Computed values

r2SCAN+rVV10 predicts that initially bare amorphous InGaZnO4, after replacing 12.0 O per nm² by S (1.16 nm² cell) (remark: a rebuilt layer, which a real surface needn't reach; from a provisional projection; one patch of a glass that a learned potential made; the slab may be too thin) has a mean S-Ga ICOHP (added S bonded to 1 Ga, 1 In and 2 Zn, with at least one of those over 0.6 Å above it) of -4.83 eV, a mean S-Ga bond order ICOBI (added S bonded to 1 Ga, 1 In and 2 Zn, with at least one of those over 0.6 Å above it) of 0.67, a mean S-In ICOHP (added S bonded to 1 Ga, 1 In and 2 Zn, with at least one of those over 0.6 Å above it) of -2.79 eV, a mean S-In bond order ICOBI (added S bonded to 1 Ga, 1 In and 2 Zn, with at least one of those over 0.6 Å above it) of 0.41, a mean S-Zn ICOHP (added S bonded to 1 Ga, 1 In and 2 Zn, with at least one of those over 0.6 Å above it) of -1.76 eV and a mean S-Zn bond order ICOBI (added S bonded to 1 Ga, 1 In and 2 Zn, with at least one of those over 0.6 Å above it) of 0.28.